DFT results

* near-interfacial V_O in an amorphous Y$_{2}$O$_{3}$/SiO$_{2}$ bilayer, both layers amorphous, 5.6 Å into the amorphous SiO2 from interface 1, at a site bonded to 2 Si: HISS (remark: one site in one model; a metastable level in HSE06; includes a wider rearrangement of the stack; the same calculation in HSE06 missed its lab check) (+1/0) charge transition level above the a-Y$_{2}$O$_{3}$ VBM 1.10 eV